First-principles data

We ran PW91 on O4 Ti1 Zr1(1 0 0) [No. 51] (9.7 Å thin film) (remark: doubtful: it includes the strain energy of another functional's geometry) and found that its surface energy is 0.72 J/m2.
We ran PBE on Au4 Ti1(1 1 0) [No. 87] (13.6 Å thin film) (remark: doubtful: it includes the strain energy of another functional's geometry) and found that its surface energy is 0.98 J/m2.
We ran PBEsol on the (010) surface of HfSiO4 [Cmmm] (13.0 Å film) and found that its surface energy is 1.32 J/m2.
We ran r2SCAN on B6 Sr1(1 1 0) [No. 221] (11.9 Å thin film) and found that its surface energy is 3.04 J/m2.
When Co1 Ni2 Si6(1 0 0) [No. 71] (3.8 Å thin film) is calculated with PBEsol, the surface energy is 1.65 J/m2.
We ran PET-OMAD-S (machine-learned potential) on Al4 Ba1(1 0 0) [No. 139] (9.2 Å thin film) and found that its surface energy is 0.79 J/m2.
We ran PBEsol on Hf3 Sb1(0001) [No. 194] (7.7 Å thin film) (remark: doubtful: it includes the strain energy of another functional's geometry) and found that its surface energy is 1.40 J/m2.
When Fe2 Se1 Te1(112̄0) [No. 187] (4.0 Å thin film) is calculated with PET-OMat-S (machine-learned potential), the surface energy is 0.08 J/m2.